Computed values

Within WC, the Nb4Pt(100) surface (space group #69) (5.2 Å film) (remark: doubtful: it includes the strain energy of another functional's geometry) is found to have a surface energy per unit area of 2.72 J m⁻².